First-principles data

Calculations on a carbon vacancy defect next to hydrogen in an interstitial position in 4H-SiC [P6_3mc, No. 186] (on the quasi-cubic site of C, net spin 1 μB at charge +2 and 0 μB at charge +1, in a metastable form at charge +2) with HSE06 (remark: one charge is never the lowest (negative U); such barriers missed their lab check, and real ones can be far lower) yield an electron capture barrier from Marcus theory (initial charge state +2) of 0.83 eV, a classical barrier for hole capture at charge state +1 (configuration-coordinate diagram) of 0.01 eV and a Marcus hole-capture barrier, q = +1 of 0.01 eV.
Calculations on nitrogen replacing oxygen next to an oxygen vacancy defect in baddeleyite-type HfO2 (on the O site with 4 Hf neighbours at a mean 2.20 Å and the O site with 4 Hf neighbours at a mean 2.20 Å, net spin 0 μB at charge -1 and 1 μB at charge -2, in a metastable form at charge -2) with HSE06 (remark: the pair isn't bound at some charges; from an extrapolated curve; such barriers missed their lab check, and real ones can be far lower) yield an electron capture barrier from Marcus theory (initial charge state -1) of 0.15 eV.